With r2SCAN+rVV10, we obtain for a surface As atom (bonded to 3 Ga, and to Si of the adsorbate; 0.4 Å below the adsorbate-free surface's top heavy atom) beside reacted SiCl4 (split into Cl3Si (on As) and Cl (on Ga)) on clean (110) surface of GaAs (0.74 nm⁻² coverage) (remark: other products may be lower) a shortest As–Ga bond length of 2.46 Å, a length of the longest arsenic–gallium bond of 2.57 Å and an interatomic distance of the As-Si bond (substrate to adsorbate) of 2.32 Å.